First-principles data

formula & case & method & magnetic moment within the H's atomic spheres (at 2.29 fs) [μB] & magnetic moment within the H's atomic spheres (at 5 fs) [μB] & magnetic moment within the H's atomic spheres (at 8.83 fs) [μB] & magnetic moment within the H's atomic spheres (at 13.66 fs) [μB] & magnetic moment within the H's atomic spheres (at 22.12 fs) [μB] \\
\hline
initially bare Ru(0001), then modified (added H: 1.3 per nm²) & recoil ejection of H from the surface, kick along the outward normal to the H atom, which has 3 H-Ru bonds to the surface and is outermost, 0.76 nm² cell at 0 K, one trajectory after a recoil of 3.067 eV & r²SCAN molecular dynamics & 0.00 & 0.00 & 0.25 & 0.33 & 0.37 \\